First-principles data

We ran harmonic transition-state theory on rev-vdW-DF2 on the reaction NiCp(NO)* → Ni(Cp)* + NO* on Ni/Si-terminated NiSi(111) precovered with 2.6 H per nm² (1.16 nm² of surface per periodic cell) (remark: this method missed its lab check on clean surfaces' barriers; the layer rearranges into a higher form than its reference, and a lower one may exist; may be too fast, as any rise to the separated fragments isn't counted) and found that its log10 k_fwd (s⁻¹) at 200 °C is 10.7, its log10 k_fwd (s⁻¹) at 300 °C is 11.1, its log10 k_fwd (s⁻¹) at 400 °C is 11.4 and its base-10 logarithm of the reaction probability per incident gas molecule at 300 °C, if not blocked by the layer is 0.0.

We ran harmonic transition-state theory on r²SCAN+rVV10//rev-vdW-DF2 on the reaction Ir(MeCp)(cod)* + O* → Ir(cyclo[C(CH2)CHCHCHCH])(cod)* + OH* on Ir(211) precovered with 7.7 O per nm² (1.82 nm² cell, cod: 1,5-cyclooctadiene) (remark: the same calculation in rev-vdW-DF2 missed its lab check on clean surfaces' barriers; an adsorbed state may be short-lived; may be too fast, as any rise to the separated fragments isn't counted) and found that its lg(kf/s⁻¹) at 200 °C, site-normalised, unit coverages is 0.6, its lg(kf/s⁻¹) at 300 °C, site-normalised, unit coverages is 2.8 and its lg(kf/s⁻¹) at 400 °C, site-normalised, unit coverages is 4.3.

We ran harmonic transition-state theory on RPBE//rev-vdW-DF2 on the elementary step Rh(hfac)(CO)2* → Rh(CF3C(O)CC(CF3)O)(CO)2* + H* on O-precovered Rh(211) (5.6 O/nm²) (1.78 nm² cell, hfac: hexafluoroacetylacetonate) (remark: may be too fast, as any rise to the separated fragments isn't counted; the reactant is unbound in this method, so this means little) and found that its log10 k_fwd (s⁻¹) at 200 °C is -6.5, its log10 k_fwd (s⁻¹) at 300 °C is -3.0 and its log10 k_fwd (s⁻¹) at 400 °C is -0.6.

We ran harmonic transition-state theory on RPBE//rev-vdW-DF2 on Cp2MoH2_ads → CpMoH2_ads + Cp_ads on Mo(110) precovered with 11.4 nm⁻² of H (1.75 nm² of surface per periodic cell) (remark: an adsorbate's ring lies on the surface, and has nearly left its metal; an adsorbed state may be short-lived; may be too fast, as any rise to the separated fragments isn't counted) and found that its log10 k_fwd (s⁻¹) at 200 °C is 10.4, its log10 k_fwd (s⁻¹) at 300 °C is 10.8 and its log10 k_fwd (s⁻¹) at 400 °C is 11.0.

When Zr(CH3)* → Zr(CH2)* + H* on the Al-terminated D0₂₃ ZrAl3(110) surface is calculated with harmonic transition-state theory on rev-vdW-DF2 (remark: this method missed its lab check on barriers; the barrier may be too low, as DFT didn't follow the whole path), the log10 k_fwd (s⁻¹) at 200 °C is 3.3, the log10 k_fwd (s⁻¹) at 300 °C is 4.6, the log10 k_fwd (s⁻¹) at 400 °C is 5.5 and the log10 of the reverse rate coefficient in s⁻¹ per surface site at 300 °C, for unit coverages of the reacting species is 7.2.

We ran harmonic transition-state theory on r²SCAN+rVV10//rev-vdW-DF2 on CH3N(CH2)CH2CH2N(CH3)CH3(a) → CH3N(CH3)CH2CH2NCH3(a) + CH2(a) at the Al-terminated NiAl(100) surface (remark: the same calculation in rev-vdW-DF2 missed its lab check on barriers; the program warned about an electronic state) and found that its log10 k_fwd (s⁻¹) at 200 °C is 5.0, its log10 k_fwd (s⁻¹) at 300 °C is 6.6, its log10 k_fwd (s⁻¹) at 400 °C is 7.7 and its log10 of the reverse rate coefficient in s⁻¹ per surface site at 300 °C, for unit coverages of the reacting species is -4.9.

We ran harmonic transition-state theory on optB88-vdW//rev-vdW-DF2 on the decomposition of surface-bound HCOOH to surface-bound CHOH and O on Ru(0001) with 4.9 coadsorbed C2H5 per nm² (1.02 nm² of surface per periodic cell) (remark: the same calculation in rev-vdW-DF2 missed its lab check on clean surfaces' barriers; the layer has a lower arrangement that the search missed; the barrier may be too high, as the path starts above the reactants' lowest state; the search may have missed a lower arrangement of the layer) and found that its log10 k_fwd (s⁻¹) at 200 °C is 0.5, its log10 k_fwd (s⁻¹) at 300 °C is 2.5, its log10 k_fwd (s⁻¹) at 400 °C is 3.9 and its base-10 logarithm of the reaction probability per incident gas molecule at 300 °C, if not blocked by the layer is -8.0.

We ran harmonic transition-state theory on rev-vdW-DF2 on SiH4(a) → SiH3(a) + H(a) on Si-terminated t-MoSi2(112) predosed to a coverage of 4.8 Cl atoms/nm² (1.24 nm² of surface per periodic cell) (remark: this method missed its lab check on clean surfaces' barriers; the saddle has no imaginary mode on a rigid slab) and found that its log10 k_fwd (s⁻¹) at 200 °C is 8.9, its log10 k_fwd (s⁻¹) at 300 °C is 9.2 and its log10 k_fwd (s⁻¹) at 400 °C is 9.4.

We ran harmonic transition-state theory on optB88-vdW//rev-vdW-DF2 on the reaction Cu(cod)* → Cu(cyclo[CCH2CH2CHCHCH2CH2CH])* + H* on Al/Cu-terminated θ-CuAl2(101) (cod: 1,5-cyclooctadiene) (remark: the same calculation in rev-vdW-DF2 missed its lab check on barriers) and found that its log10 k_fwd (s⁻¹) at 200 °C is 1.5, its log10 k_fwd (s⁻¹) at 300 °C is 3.4, its log10 k_fwd (s⁻¹) at 400 °C is 4.8 and its log10 of the reverse rate coefficient in s⁻¹ per surface site at 300 °C, for unit coverages of the reacting species is 3.5.

We ran harmonic transition-state theory on optB88-vdW//rev-vdW-DF2 on the reaction SiH2Cl2* → SiH2Cl* + Cl* on Si-terminated C54-TiSi2(111) precovered with 3.9 (Cp) per nm² (1.82 nm² of surface per periodic cell) (remark: the same calculation in rev-vdW-DF2 missed its lab check on clean surfaces' barriers; the layer has a lower arrangement that the search missed; the barrier may be too high, as the path starts above the reactants' lowest state; only an estimate, as no saddle converged; further bonds break past the saddle) and found that its log10 k_fwd (s⁻¹) at 200 °C is -0.6, its log10 k_fwd (s⁻¹) at 300 °C is 1.4, its log10 k_fwd (s⁻¹) at 400 °C is 2.8 and its base-10 logarithm of the reaction probability per incident gas molecule at 300 °C, if not blocked by the layer is -10.5.

When Cl elimination from adsorbed Nb(CH3)3Cl2 to adsorbed Nb(CH3)3Cl on Si-terminated NbSi2(10-12) already carrying 7.8 Cl/nm² (1.53 nm² of surface per periodic cell) is calculated with harmonic transition-state theory on optB88-vdW//rev-vdW-DF2 (remark: the same calculation in rev-vdW-DF2 missed its lab check on clean surfaces' barriers; the surface itself rearranges; an adsorbed state may be short-lived; the layer has a lower arrangement that the search missed; the layer rearranges into a higher form than its reference, and a lower one may exist; may be too fast, as any rise to the separated fragments isn't counted), the log10 k_fwd (s⁻¹) at 200 °C is -28.8, the log10 k_fwd (s⁻¹) at 300 °C is -22.2 and the log10 k_fwd (s⁻¹) at 400 °C is -17.6.

When the reaction Al(CH2CHCH2)(C2H5)* → Al(CH2CHCH2)* + C2H5* on Al-terminated Ni2Al3(10-11) is calculated with harmonic transition-state theory on optB88-vdW//rev-vdW-DF2 (remark: the same calculation in rev-vdW-DF2 missed its lab check on barriers; the saddle has no imaginary mode on a rigid slab; the barrier may be too low, as DFT didn't follow the whole path), the log10 k_fwd (s⁻¹) at 200 °C is 4.8, the log10 k_fwd (s⁻¹) at 300 °C is 6.5, the log10 k_fwd (s⁻¹) at 400 °C is 7.6 and the log10 of the reverse rate coefficient in s⁻¹ per surface site at 300 °C, for unit coverages of the reacting species is 4.6.

We ran harmonic transition-state theory on optB88-vdW//rev-vdW-DF2 on the step Al(CH3CH(CH2)CH3)2(EtCp)* ⟶ Al(CH3CH(CH2)CH3)2* + (EtCp)* over Al-terminated RuAl(100) (remark: the same calculation in rev-vdW-DF2 missed its lab check on barriers; an adsorbate's ring lies on the surface, and has nearly left its metal; no saddle, and the path may rise further) and found that its log10 k_fwd (s⁻¹) at 200 °C is 11.6, its log10 k_fwd (s⁻¹) at 300 °C is 11.7 and its log10 k_fwd (s⁻¹) at 400 °C is 11.7.

We ran harmonic transition-state theory on RPBE//rev-vdW-DF2 on the reaction Cu(P(CH3)3)(Cp)* → Cu(cyclo[CCHCHCHCH])(P(CH3)3)* + H* on Cu(111) (remark: the reactant is unbound in this method, so this means little) and found that its log10 k_fwd (s⁻¹) at 200 °C is -0.5, its log10 k_fwd (s⁻¹) at 300 °C is 1.7 and its log10 k_fwd (s⁻¹) at 400 °C is 3.4.